Computed values

CuP2Sn in I-42d | PET-OMAD-S (machine-learned potential) (remark: without LO-TO splitting) | highest-frequency Γ mode without LO–TO splitting: 336 cm-1